1. rhombohedral Zr3Os2Hg2 intermetallic (R3, rhombohedral), (11-20) surface plane: the study of adsorption in HSE06 (starting from r2SCAN's structures) E_ads(H) from HSE06 -1.37 eV
2. orthorhombic Rb2KVSe3S (011) (Pnma, orthorhombic), slab: large: the study of adsorption in HSE06 (starting from r2SCAN+rVV10's structures) E_ads(H) from HSE06 0.11 eV
3. trigonal NiCuAl3 intermetallic (P-3m1, trigonal), (10-12) surface plane: the study of adsorption in HSE06 (starting from r2SCAN's structures) E_ads(H) from HSE06 -0.26 eV
4. orthorhombic tantalum niobium carbide TaNb4C5 (105) (Immm, orthorhombic): the study of adsorption in HSE06 (starting from r2SCAN's structures) E_ads(H) from HSE06 0.06 eV
5. tetragonal Ti3Al7 intermetallic (P-4m2, tetragonal), (115) surface plane: the study of adsorption in HSE06 (starting from r2SCAN's structures) E_ads(H) from HSE06 -0.89 eV, E_ads(N) from HSE06 -2.06 eV, HSE06 adsorption energy of H relative to that of N 1.17 eV
6. orthorhombic hafnium germanide HfGe (410) (Pnma, orthorhombic): the study of adsorption in HSE06 (starting from r2SCAN's structures) E_ads(H) from HSE06 -0.29 eV, E_ads(N) from HSE06 -0.68 eV, HSE06 adsorption energy of H relative to that of N 0.40 eV
7. Nb2Al2C (P-3m1), (0001) surface: the study of adsorption in HSE06 (starting from r2SCAN's structures) E_ads(H) from HSE06 -0.38 eV
8. orthorhombic indium rhodium sulfide In3RhS6 (100) (Fdd2, orthorhombic), slab: large: the study of adsorption in HSE06 (starting from r2SCAN's structures) E_ads(H) from HSE06 0.07 eV
9. monoclinic LiCu3MgSi2S7 (010) (Cc, monoclinic), slab: large: the study of adsorption in HSE06 (starting from r2SCAN's structures) (remark: at this coverage) E_ads(H) from HSE06 -0.17 eV
10. tetragonal potassium calcium tin oxide K2CaSnO4 (100) (I-4, tetragonal): the study of adsorption in HSE06 (starting from r2SCAN's structures) E_ads(H) from HSE06 0.03 eV
11. tetragonal Zr3Ru2Pb2 intermetallic (I4/mmm, tetragonal), (001) surface plane: the study of adsorption in HSE06 (starting from r2SCAN's structures) E_ads(H) from HSE06 0.39 eV
12. cubic titanium tantalum carbide Ti3TaC4 (100) (Pm-3m, cubic): the study of adsorption in HSE06 (starting from r2SCAN's structures) E_ads(H) from HSE06 -0.33 eV
13. hexagonal niobium aluminum carbide Nb3Al2C2 (0001) (P63/mmc, hexagonal): the study of adsorption in HSE06 (starting from r2SCAN's structures) E_ads(H) from HSE06 -0.42 eV
14. Ti3C2N (Immm), (010) surface: the study of adsorption in HSE06 (starting from r2SCAN's structures) E_ads(H) from HSE06 -0.30 eV, E_ads(Cl) from HSE06 -1.59 eV, HSE06 adsorption energy of H relative to that of Cl 1.29 eV
15. tetragonal zinc vanadium fluoride Zn2VF6 (101) (P42/mnm, tetragonal), slab: large: the study of adsorption in HSE06 (starting from r2SCAN's structures) E_ads(H) from HSE06 0.39 eV
16. orthorhombic Cu2AuZn3 intermetallic (Immm, orthorhombic), (132) surface plane: the study of adsorption in HSE06 (starting from r2SCAN's structures) E_ads(H) from HSE06 -0.12 eV, HSE06 adsorption energy of CO -0.31 eV, atomic hydrogen adsorption energy minus CO adsorption energy with the HSE06 hybrid functional 0.19 eV
17. monoclinic NaLiMg3W5N10 (001) (Pm, monoclinic): the study of adsorption in HSE06 (starting from r2SCAN's structures) (remark: on one of two sides that nearly tie) E_ads(H) from HSE06 -1.22 eV, E_ads(Cl) from HSE06 -1.18 eV, HSE06 adsorption energy of H relative to that of Cl -0.04 eV
18. tetragonal indium gallium sulfide In3GaS6 (001) (I41/amd, tetragonal), slab: large: the study of adsorption in HSE06 (starting from r2SCAN+rVV10's structures) (remark: at this coverage) E_ads(H) from HSE06 0.99 eV
19. cubic zirconium tantalum carbide Zr3TaC4 (100) (Pm-3m, cubic): the study of adsorption in HSE06 (starting from r2SCAN's structures) E_ads(H) from HSE06 -0.46 eV
20. Pt14PTe13 (R3), (0001) surface: the study of adsorption in HSE06 (starting from r2SCAN's structures) E_ads(H) from HSE06 -0.38 eV, HSE06 adsorption energy of CO -0.07 eV, atomic hydrogen adsorption energy minus CO adsorption energy with the HSE06 hybrid functional -0.31 eV
21. orthorhombic scandium rhodium sulfide Sc3RhS6 (100) (Fdd2, orthorhombic), slab: large: the study of adsorption in HSE06 (starting from r2SCAN+rVV10's structures) E_ads(H) from HSE06 -0.07 eV
22. CdGeO3 ilmenite (0001): the study of adsorption in HSE06 (starting from r2SCAN's structures) (remark: at this coverage) E_ads(H) from HSE06 0.45 eV
23. orthorhombic Nd8V7SiO32 (120) (I222, orthorhombic): the study of adsorption in HSE06 (starting from r2SCAN's structures) E_ads(H) from HSE06 -3.07 eV
24. L12 LaPd3 (Pm-3m), (111) surface: the study of adsorption in HSE06 (starting from r2SCAN's structures) E_ads(H) from HSE06 -0.84 eV, HSE06 adsorption energy of CO -1.40 eV, atomic hydrogen adsorption energy minus CO adsorption energy with the HSE06 hybrid functional 0.56 eV